Calculations on the (110) surface of PaCl4 in I41/amd (8.8 Å film) with r2SCAN yield an electron affinity of 5.80 eV.
With vdW-DF-C09, we obtain for the (110) surface of La$_2$AuP$_2$O in No. 12 (8.0 Å thick film) an electron affinity of 2.49 eV.
Calculations on an ultrathin sheet of AlAsSiS in No. 156 (layer number N = 1) with r²SCAN+D4+SOC (remark: doubtful) yield an electron affinity of 3.91 eV.
With r2SCAN, we obtain for the (001) surface of PdPS in No. 198 (11.6 Å thick film) an electron affinity of 5.16 eV.
Calculations on a (10-10) film of MgCd3Zn2S6 (about 12 Å thick ({11-20} on the underlying hexagonal axes), with Se for the outermost S) with HSEsol yield an electron affinity of 3.71 eV.
With LAK, we obtain for the (010) surface of PbHfO3 in P21/m (8.6 Å film) an electron affinity of 2.15 eV.
Calculations on the (010) surface of NaHgSe in No. 12 (13.4 Å thick film) with HSE12 yield an electron affinity of 2.71 eV.
Calculations on an ultrathin sheet of Ga$_2$Se$_3$ in No. 12 (thickness of 2 layers) with HSE06+D3(BJ) yield an electron affinity of 3.64 eV.
Calculations on the (11$\bar{2}$0) surface of ordered InP$_{0.25}$Sb$_{0.75}$ in No. 160 (6.7 Å thick film) with HSE06 yield an electron affinity of 4.27 eV.
Calculations on the (11$\bar{2}$0) surface of ordered Hg$_{0.5}$Zn$_{0.5}$O in No. 166 (9.6 Å thick film) with LDA yield an electron affinity of 4.90 eV.
With r2SCAN, we obtain for the (110) surface of HfNiGe in No. 216 (8.2 Å thick film) an electron affinity of 3.97 eV.
Calculations on an ultrathin sheet of SiS with LDA yield an electron affinity of 4.75 eV.
Calculations on the (11-20) surface of Ba2H3I in P-3m1 (8.9 Å film) with r2SCAN yield an electron affinity of 0.98 eV.
Calculations on the (010) surface of InAl4PAs4 in Cm (6.1 Å film) with HSE06 yield an electron affinity of 4.77 eV.
With r2SCAN, we obtain for the (100) surface of ordered PbSe$_{0.5}$Te$_{0.5}$ in No. 31 (11.1 Å thick film) an electron affinity of 3.97 eV.
With HSE06, we obtain for the (010) surface of Sc$_2$Se$_3$ in No. 11 (3.8 Å thick film) an electron affinity of 3.88 eV.
Calculations on the (10$\bar{1}$0) surface of ordered Si$_{0.5}$Sn$_{0.5}$ in No. 164 (slab thickness 11.0 Å, H-passivated) with r2SCAN yield an electron affinity of 3.67 eV.
Calculations on the (110) surface of Ag$_2$CdSiSe$_2$Te$_2$ in No. 42 (12.1 Å thick film) with r2SCAN (remark: doubtful: the cells may differ in a second way, such as a distortion that only some of them made, so their differences needn't come from the stated change) yield an electron affinity of 4.47 eV.
Calculations on an ultrathin sheet of orthorhombic SiP$_2$ in No. 62 (thickness of 3 layers) with EV93 yield an electron affinity of 3.81 eV.
Calculations on a (010) film of Ba3In2Bi4 (about 7 Å thick (on the ordered crystal's own axes)) with WC yield an electron affinity of 3.16 eV.
With r²SCAN+rVV10, we obtain for the (001) surface of Ca$_3$CrN$_3$ in No. 63 (7.5 Å thick film) an electron affinity of 2.76 eV.
Calculations on the (010) surface of KO3I in P21/m (9.6 Å film) with vdW-DF2 yield an electron affinity of 3.22 eV.
Calculations on a sheet of AgPbI3 in Cmc21 (1 layer) with HSE06+D3(BJ) yield an electron affinity of 3.58 eV.
With TASK, we obtain for vanadium replacing Hf (next to 2 S and 4 Se) in a sheet of ordered Hf$_{0.4}$Zr$_{0.6}$S$_{1.4}$Se$_{0.6}$ (1/4 substitution) an electron affinity of 5.93 eV.
With PBEsol, we obtain for the (100) surface of Hg$_2$ZnTe$_3$ in No. 119 (11.2 Å thick film) an electron affinity of 4.23 eV.
Calculations on the (010) surface of BaInTaO$_5$ in No. 15 (9.7 Å thick film) with HSE12s yield an electron affinity of 3.68 eV.
With PBEsol, we obtain for the (001) surface of GdNbO$_4$ in No. 13 (10.6 Å thick film) an electron affinity of 4.30 eV.
With HSE06, we obtain for the (110) surface of ordered NaBr$_{0.2}$I$_{0.8}$ in No. 139 (12.7 Å thick film) an electron affinity of 1.92 eV.
With HSE06, we obtain for the (11$\bar{2}$0) surface of ordered Cs$_{0.5}$Rb$_{0.5}$CdP in No. 164 (8.8 Å thick film) an electron affinity of 2.15 eV.
Calculations on a sheet of Hf3PtSe8 in C2/m (2 layers) with HISS yield an electron affinity of 4.65 eV.
Calculations on the (001) surface of Cs2CaF4 in I4/mmm (14.7 Å film) with HSE06 (remark: doubtful) yield an electron affinity of 0.43 eV.
Calculations on the (100) surface of LiAg$_3$Cl$_4$ in No. 121 (14.5 Å thick film) with PBEsol yield an electron affinity of 5.33 eV.